GdH3 in P-3c1, neutral Li interstitial, 24-atom cell
functional: PBEsol+SOC
N(E) within ~0.4 eV of E_F: 0.417 states/eV per atom
total spin magnetic moment of the cell: 41.53 μB
max. atomic spin moment m_s: 6.732 μB
magnitude of the largest atomic orbital magnetic moment: 0.038 μB